Calculated properties

Compound & Theory & Remark & Work function change at 1/4 ML [eV] \\
\hline
oxygen adlayer on a Ni(111) slab at +3.5% strain with the second metal layer replaced by Cu & the mean of r2SCAN and BEEF-vdW & may be unconverged & 0.76 \\
O/Ni(111) (ε = +5%) & r2SCAN & may be unconverged & 0.78 \\
O/Hf(0001) (ε = +2%) & the mean of r2SCAN and BEEF-vdW & may be unconverged & -0.30 \\